When the (113) facet of tetragonal TmAl₂Ge₂ in P4/nmm is calculated with r2SCAN, the surface energy γ is 0.55 J/m^2.

When the (001) facet of orthorhombic BaLaPdPt in Pmmn is calculated with r2SCAN+rVV10, the work function Φ is 2.03 eV.

When Mg2NiH4 in C2/c is calculated with r2SCAN, the bulk elastic modulus is 58 GPa.

When orthorhombic ZnSO₄ in P2₁2₁2₁ is calculated with HSE06 with spin-orbit coupling where it matters, over all directions, the conduction-band effective mass is 0.49 m0.

When trigonal MgPtCdGa in P-3m1 is calculated with r2SCAN, the theoretical band gap Eg is 0.00 eV.

We ran r2SCAN on tetragonal Ni₉Ge₄B₂ in I-42m and found that its shear modulus is 52 GPa and its Young modulus is 143 GPa.

We ran r2SCAN+rVV10 on CsMgSb in P4/nmm and found that its cell volume per atom is 35.7 Å^3/atom.

We ran r2SCAN on triclinic K₅Tl(CN₂)₃ in P1 and found that its self-trapping energy EST of a hole is 0.51 eV and its separation between the STH level and the top of the valence band is 1.26 eV.

When triclinic Ga₂₃Sn₆IrO₄₈ in P1 is calculated with r2SCANh, the cell volume per atom is 11.5 Å^3/atom.

We ran r2SCAN on the (101) facet of tetragonal PbSm₂ZrO₇ in P-4m2 and found that its surface energy γ is 1.03 J/m^2.

We ran r2SCAN+rVV10 on tetragonal AgSn₄Se₅ in I4/m and found that its shear modulus is 22 GPa and its Young modulus is 60 GPa.

When the (10-14) facet of rhombohedral Ti₂P₃ in R-3m is calculated with r2SCAN, the surface energy γ is 0.82 J/m^2.